Calculated properties

[HSE06] ferroelectric orthorhombic hafnia, N(O)–Y(Hf) complex, minimum-energy configuration at every charge state (remark: not checked against measurements): change in defect formation energy at -1.5% volumetric strain under hydrostatic deformation, charge state 0 = 219 meV, change in defect formation energy at +1.5% volumetric strain under hydrostatic deformation, charge state 0 = -214 meV, E_form(ε_biax = -2%) − E_form(ε_biax = 0), (001) plane, q = 0 = 305 meV, E_form(ε_biax = +2%) − E_form(ε_biax = 0), (001) plane, q = 0 = -300 meV, strain-induced shift in formation energy for charge state q = 0, uniaxial stress along [100], ε = -1% = -32 meV, strain-induced shift in formation energy for charge state q = 0, uniaxial stress along [100], ε = +1% = 27 meV
[HSE06] InP (indium(III) phosphide), Mg(In)–Se(P) complex, minimum-energy configuration at every charge state: change in defect formation energy at -1.5% volumetric strain under hydrostatic deformation, charge state 0 = 23 meV, change in defect formation energy at +1.5% volumetric strain under hydrostatic deformation, charge state 0 = -24 meV, strain-induced change in formation energy of the defect in charge state 0, most favourable orientation, (001) biaxial strain of -2% = 19 meV, strain-induced change in formation energy of the defect in charge state 0, most favourable orientation, (001) biaxial strain of +2% = -39 meV, strain-induced shift in formation energy for the lowest-energy defect orientation, uniaxial stress along [110], -1% strain, q = 0 = 4 meV, strain-induced shift in formation energy for the lowest-energy defect orientation, uniaxial stress along [110], +1% strain, q = 0 = -11 meV
[HSE06] CuAu-I ordered In0.5Ga0.5As, Hg(Ga) center, chemically ordered alloy, most stable configuration at every charge state (remark: not checked against measurements): shift of the defect formation energy on -1.5% hydrostatic volume change, q = -1, Fermi level pinned at the valence band maximum = 62 meV, shift of the defect formation energy on +1.5% hydrostatic volume change, q = -1, Fermi level pinned at the valence band maximum = -60 meV, change in defect formation energy at -2% biaxial strain in the (001) plane for charge state -1, with the Fermi level at the VBM = 31 meV, change in defect formation energy at +2% biaxial strain in the (001) plane for charge state -1, with the Fermi level at the VBM = -84 meV, ΔE_form (-1% strain, uniaxial stress ∥ [100] of tetragonal cell, q = -1, EF at VBM) = -30 meV, ΔE_form (+1% strain, uniaxial stress ∥ [100] of tetragonal cell, q = -1, EF at VBM) = -46 meV
[HSE06] monoclinic zirconium dioxide, C(O)–Cl(O) complex, minimum-energy configuration at every charge state (remark: the supercell may bias an open shell's anisotropy; unreliable, as a carrier is only weakly bound; not checked against measurements): shift of the defect formation energy on -1.5% hydrostatic volume change, q = -2, Fermi level pinned at the valence band maximum = 223 meV, shift of the defect formation energy on +1.5% hydrostatic volume change, q = -2, Fermi level pinned at the valence band maximum = -221 meV, change in defect formation energy at +2% biaxial strain in the (001) plane for charge state -2, with the Fermi level at the VBM = -740 meV, strain-induced shift in formation energy for charge state q = -2 with EF at the valence band maximum, uniaxial stress along [100], ε = -1% = 126 meV, strain-induced shift in formation energy for charge state q = -2 with EF at the valence band maximum, uniaxial stress along [100], ε = +1% = -132 meV